[GGA-PBE] GdRu2SiC (Cmcm): computed energy gap = 0.0 eV
[HSEsol] MgLiKTe2 (I-4m2): computed energy gap = 3.0 eV
[DD-r2SCANH with spin-orbit coupling] Si3O4BrCl3 (C2): computed energy gap = 9.3 eV
[GGA-PBE] NaHS (P21/m): computed energy gap = 3.1 eV